DFT results

crystal & system & theory & remark & binding energy E$_b$ of the zirconium 3d5/2 level with respect to the vacuum level of the surface without adsorbates (calibrated to one measured line) [eV] \\
\hline
a-Al$_2$O$_3$ (7.2 OH/nm²) & Zr atom (in C11H24N3Zr; bonded to 3 N and 5 C, and to O of the surface) of reacted ZrCp(NMe2)3 (turned into C11H24N3Zr (with H from the slab, on O)), coverage 0.45 per nm² & HSE06 ΔSCF on r²SCAN+rVV10 geometries & its lab check passed, but had no case like this; one small patch, and a learned potential made the glass; the surface is metastable, as it has a lower form; its calibration, in a metal, may not carry over; other products may be lower; less sure for a transition metal in a compound & 186.28 \\
hydroxylated monoclinic ZrO$_2$ (-111) facet with 4.5 μ-OH groups per nm² & Zr atom (bonded to 4 N, and to 2 O of the surface) of intact adsorbed Zr(NEtMe)4, coverage 0.75 per nm² & r²SCAN ΔSCF on r²SCAN+rVV10 geometries & its lab check passed, but had no case like this; its calibration, in a metal, may not carry over; a bond of the surface opens; less sure for a transition metal in a compound & 185.73 \\
bare Ge(100) slab with p(2×2) dimer buckling & Zr atom (in C9H17N2Zr; bonded to 2 N and 5 C, and to Ge of the surface) of the adsorbed product of the step ZrCp(NMe2)3 → Zr(C5H5)(NMe2)2* + NMe2*, coverage 0.78 per nm² & HSE06 ΔSCF on r²SCAN+rVV10 geometries & its lab check passed, but had no case like this; its calibration, in a metal, may not carry over; the product may have lower forms; less sure, as electrons probably drifted into a level that the hole pulls down; less sure for a transition metal in a compound & 185.40 \\
Si(100)-(2×1), with one NH2 and one H on each dimer, and every NH2 on the same side of the row & Zr atom (bonded to 4 N, and to N of the surface) of intact adsorbed Zr(NMe2)4, coverage 0.85 per nm² & HSE06 ΔSCF on r²SCAN+rVV10 geometries & its lab check passed, but had no case like this; its calibration, in a metal, may not carry over; less sure for a transition metal in a compound & 184.22 \\
β-Si$_3$N$_4$ (0001) surface without adsorbates & Zr atom (bonded to 3 N and C, and to 3 N of the surface) of intact adsorbed ZrCp(NMe2)3, coverage 0.67 per nm² & PBEsol ΔSCF on r²SCAN+rVV10 geometries & its lab check passed, but had no case like this; the surface is metastable, as it has a lower form; partly dissociated, with a bond stretched by over 18%; its calibration, in a metal, may not carry over; less sure, as electrons probably drifted into a level that the hole pulls down; less sure for a transition metal in a compound & 186.82 \\
a-HfO$_2$ (6.7 OH/nm²) & Zr atom (in C6H18N3Zr; bonded to 3 N, and to 3 O of the surface) of the adsorbed product of the step O-H* + Zr(NMe2)4 → O-Zr(NMe2)3* + HNMe2, coverage 0.84 per nm² & PBEsol ΔSCF on r²SCAN+rVV10 geometries & its lab check passed, but had no case like this; one small patch, and a learned potential made the glass; its calibration, in a metal, may not carry over; the product may have lower forms; less sure for a transition metal in a compound & 184.58 \\